Simulation summary

- a-InGaZnO4 terminated by OH at an areal density of 6.9 nm⁻², band of the O-H stretch of OH bonded to Ga and Mo (one mode per cell) at the reacting site after the step O-H* + MoO2Cl2 → O-MoO2Cl* + HCl, lateral cell size 1.2 nm²: PBEsol (remark: such values missed their lab check in r2SCAN+rVV10; one small patch, and a learned potential made the glass; the product may have lower forms) ν̃_harm 3670 cm-1
- aluminium nitride (AlN), vacancy–silicon defect pair (VAl–SiAl), charge 0, C1 symmetry, local vibrational mode: the only one, mainly a stretch of N-Si: PBEsol at r2SCAN's lattice ν_harm 952 cm-1
- pristine Mo(110) slab, band of the bend of CH bonded to two C and Ru (mixed with the C-C stretch of CH bonded to two C and Ru; the 4th highest in wavenumber of 6 such; 2 modes per cell) at the reacting site after the step RuCp2 → Ru(C5H5)* + C5H5*, lateral cell size 1.1 nm²: PBEsol (remark: such values missed their lab check in r2SCAN+rVV10; the product may have lower forms) intensity-weighted band centre (harmonic) 991 cm-1
- (101) surface of α-cristobalite SiO2 with 4.9 Q³ silanols/nm², band of the O-H stretch of weakly hydrogen-bonded OH bonded to Si (2 modes per cell) at the reacting site before the step B-O-H* + HfCl4 → B-O-HfCl3* + HCl (earlier: BCl3 binds at O-H and loses Cl as HCl, then H2O replaces the grafted group's Cl with OH, releasing HCl (twice)), lateral cell size 1.6 nm²: PBEsol (remark: such values missed their lab check in r2SCAN+rVV10) intensity-weighted band centre (harmonic) 3568 cm-1
- 2×1-reconstructed (100) face of germanium with each row consisting of identically oriented OH–Ge–Ge–H dimers, band of the O-H stretch of weakly hydrogen-bonded OH bonded to Ge and Hf (one mode per cell) at the reacting site after the step O-H* + HfCl4 → O-HfCl3* + HCl, lateral cell size 1.3 nm²: rev-vdW-DF2 (remark: the product may have lower forms) ν̃_harm 3501 cm-1
- magnesia (MgO), hydrogen–titanium defect pair (H_i–Ti_Mg), charge -1, C3v symmetry, local vibrational mode: the highest of 2: RPBE at r2SCAN's lattice ν_harm 1973 cm-1
- 2H-tungsten disulphide (#194), hydrogen–vacancy defect pair (H_i–Vac_W), 2H polytype, at the measured lattice, charge -2, Cs symmetry, local vibrational mode: the 2nd highest of 3, a bend or wag of H across its bond to S: r²SCAN ν_harm 711 cm-1, harmonic frequency with the defect's H replaced by D 514 cm-1, vibrational frequency in the harmonic approximation with one sulfur-32 atom 1.35 Å from the defect's hydrogen replaced by sulfur-34 710 cm-1
- β-Si3N4(0001) surface terminated with 6.0 NH2 and 6.0 NH per nm², band of the symmetric N-H stretch of weakly hydrogen-bonded NH2 bonded to Hf and Si (the lower in wavenumber of 2 such; one mode per cell) at the reacting site after the step N-HfCl2(NH2)* + NH3 → N-HfCl(NH2)2* + HCl (earlier: HfCl4 binds at N-H and loses Cl as HCl, then NH3 replaces the grafted group's Cl with NH2, releasing HCl), lateral cell size 1.5 nm²: PBEsol (remark: such values missed their lab check in r2SCAN+rVV10; the product may have lower forms) ν̃_harm 3261 cm-1
- zinc telluride (ZnTe), zinc-site aluminum (AlZn), charge +1, Td symmetry, local vibrational mode: the only one, 3-fold degenerate: PBEsol at r2SCAN's lattice harmonic frequency calculated in the 64-atom host supercell with one k-point 292 cm-1
- gallium(III) arsenide (GaAs), silicon–carbon defect pair (SiGa–CAs), charge 0, C3v symmetry, local vibrational mode: the highest of 4, shared by the defect's C and Si: PBEsol at r2SCAN's lattice harmonic frequency calculated in the 64-atom host supercell with one k-point 643 cm-1
- rhombohedral lanthanum aluminum oxide, silicon–nitrogen defect pair (SiAl–NO), charge +4, C1 symmetry, local vibrational mode: the 2nd highest of 5 found about its light atoms: PBEsol at r2SCAN's lattice (remark: its lab check passed, but had no case like this) ν_harm 1000 cm-1
- hydroxylated α-Al2O3(0001) with a bridging OH density of 15.3 nm⁻², band of the skeletal bend at CH bonded to two C (mixed with the C-C stretch of CH bonded to two C; bend of CH bonded to two C; the highest in wavenumber of 4 such; one mode per cell) at the reacting site after the step O-H* + SiPh(OMe)3 → O-SiPh(OMe)2* + MeOH, lateral cell size 1.4 nm²: PBEsol (remark: such values missed their lab check in r2SCAN+rVV10; the product may have lower forms) ν̃_harm 1029 cm-1